DFT-r2SCAN gives ordered Ba$_{0.5}$Sr$_{0.5}$Ag$_{2}$ [Immm, no. 71] an electronic density of states near the Fermi level (within about 0.2 eV) of 0.361 states/eV per atom.
DFT-PBEsol predicts that ScGe [Cmcm, no. 63] (-0.8% biaxial strain in the (001) plane) has an electronic density of states near the Fermi level (within about 0.2 eV) of 0.507 states/eV per atom, a Fermi-surface average of v$_{F}$ of 4.469 10⁵ m/s, an E$_{strain}$ of 1.471 meV atom⁻¹ and an average in-plane normal stress (+ tensile, − compressive) of -1.712 GPa.
OFR2 predicts that AuSn$_{2}$ [Fm$\bar{3}$m, no. 225] has an electronic density of states near the Fermi level (within about 0.2 eV) of 0.530 states/eV per atom.
DFT-PBEsol gives PbSi7 [R3] an electronic density of states near the Fermi level (within about 0.2 eV) of 0.175 states/eV per atom, an isotropic shear modulus μ (Hill approximation) of 48.84 GPa, a Young's modulus E in the Hill approximation of 119.3 GPa, a C11 of 131.9 GPa, a C12 of 38.01 GPa and a C13 of 41.24 GPa.
DFT-PBEsol gives La$_{2}$RuZn$_{3}$ [R$\bar{3}$m, no. 166] an electronic density of states near the Fermi level (within about 0.2 eV) of 0.805 states/eV per atom, a polarization-averaged intraband plasma energy of 4.136 eV, a Drude ħω_p (ab-plane component) of 4.393 eV, a free-carrier plasma energy in the c direction of 3.565 eV, a product of resistivity and electron mean free path, averaged over directions of 11.52 10⁻¹⁶ Ω m² and a (ρλ)_ab of 10.97 10⁻¹⁶ Ω m².
r2SCAN+rVV10 predicts that Ge$_{5}$C [P3m1, no. 156] has an electronic density of states near the Fermi level (within about 0.2 eV) of 0.065 states/eV per atom.
r2SCAN+SOC predicts that LaTaGe [P4/nmm, no. 129] (on the lattice of LaZrGe) has an electronic density of states near the Fermi level (within about 0.2 eV) of 0.834 states/eV per atom.
DFT-HSE06 predicts that CaPd$_{2}$SiAs [I4mm, no. 107] has an electronic density of states near the Fermi level (within about 0.2 eV) of 0.351 states/eV per atom, an isotropic shear modulus μ (Hill approximation) of 33.95 GPa, a Young's modulus E in the Hill approximation of 92.05 GPa, a C11 of 161.7 GPa, a C12 of 45.76 GPa and a C13 of 100.0 GPa.
rVV10 gives Ba$_{2}$MnO$_{2}$Cl$_{2}$ [I4/mmm, no. 139] (on the lattice of Sr2MnO2Cl2) an electronic density of states near the Fermi level (within about 0.2 eV) of 0.323 states/eV per atom, a spin polarization near E$_{F}$ of -68.97 % and a max. atomic spin moment m$_{s}$ of 3.507 μB.
DFT-PBEsol gives YOsGe3 [I4mm] an electronic density of states near the Fermi level (within about 0.2 eV) of 0.344 states/eV per atom.
DFT (LDA) predicts that Mo$_{2}$BSi [P6$_{3}$/mmc, no. 194] has an electronic density of states near the Fermi level (within about 0.2 eV) of 0.466 states/eV per atom.
DFT-HSE06 gives Cr$_{3}$Ge [Pm$\bar{3}$m, no. 221] an electronic density of states near the Fermi level (within about 0.2 eV) of 0.682 states/eV per atom and a Fermi-surface average of v$_{F}$ of 3.689 10⁵ m/s.
DFT (LDA) predicts that half-Heusler MgAuSn has an electronic density of states near the Fermi level (within about 0.2 eV) of 0.337 states/eV per atom and a Fermi-surface average of v$_{F}$ of 10.13 10⁵ m/s.
DFT-HSE06 predicts that Ti3InO [Cmmm] has an electronic density of states near the Fermi level (within about 0.2 eV) of 0.442 states/eV per atom.
optB86b-vdW gives TiIrCu [Cmcm, no. 63] (at 7.5 GPa) an electronic density of states near the Fermi level (within about 0.2 eV) of 0.516 states/eV per atom.
r2SCAN+rVV10 predicts that rhombohedral Ni$_{3}$C (+2% uniaxial strain along [11-20]) has an electronic density of states near the Fermi level (within about 0.2 eV) of 0.614 states/eV per atom, an E$_{strain}$ of 1.828 meV atom⁻¹ and a uniaxial stress (+ tensile, − compressive) of 3.245 GPa.
DFT-PBEsol gives Ti$_{2}$NbZn$_{3}$ [P4/mmm, no. 123] an electronic density of states near the Fermi level (within about 0.2 eV) of 0.919 states/eV per atom, an isotropic shear modulus μ (Hill approximation) of 54.74 GPa, a Young's modulus E in the Hill approximation of 144.7 GPa, a C11 of 166.0 GPa, a C12 of 126.7 GPa and a C13 of 111.5 GPa.
WC gives ScPdAuZn [F$\bar{4}$3m, no. 216] an electronic density of states near the Fermi level (within about 0.2 eV) of 0.467 states/eV per atom and a Fermi-surface average of v$_{F}$ of 7.013 10⁵ m/s.
DFT-PBEsol gives VIr [P4/mmm] (on the lattice of VNi) an electronic density of states near the Fermi level (within about 0.2 eV) of 0.912 states/eV per atom and a Fermi-surface average of v$_{F}$ of 5.848 10⁵ m/s.
r2SCAN+D3(BJ)-ATM gives Zr$_{3}$NbC$_{2}$N$_{2}$ [P$\bar{6}$m2, no. 187] an electronic density of states near the Fermi level (within about 0.2 eV) of 0.354 states/eV per atom.
vdW-DF3-opt1 predicts that SrPdTe [P-6m2] has an electronic density of states near the Fermi level (within about 0.2 eV) of 0.169 states/eV per atom and a Fermi-surface average of v$_{F}$ of 3.605 10⁵ m/s.
DFT-HSE06 gives MgScCuZn [F$\bar{4}$3m, no. 216] an electronic density of states near the Fermi level (within about 0.2 eV) of 0.453 states/eV per atom, a Fermi-surface average of v$_{F}$ of 6.403 10⁵ m/s, an isotropic shear modulus μ (Hill approximation) of 44.32 GPa, a Young's modulus E in the Hill approximation of 110.7 GPa, a C11 of 106.9 GPa and a C12 of 56.67 GPa.
rSCAN predicts that LiAg$_{3}$ [Pm$\bar{3}$m, no. 221] (remark: doubtful) has an electronic density of states near the Fermi level (within about 0.2 eV) of 0.324 states/eV per atom and a Fermi-surface average of v$_{F}$ of 10.07 10⁵ m/s.
DFT-PBEsol gives AgRuGa [Pmmm, no. 47] an electronic density of states near the Fermi level (within about 0.2 eV) of 0.555 states/eV per atom, an isotropic shear modulus μ (Hill approximation) of 49.18 GPa, a Young's modulus E in the Hill approximation of 131.1 GPa, a polarization-averaged intraband plasma energy of 5.654 eV, a product of resistivity and electron mean free path, averaged over directions of 10.96 10⁻¹⁶ Ω m² and a Poisson's ratio (Voigt–Reuss–Hill average) of 0.333.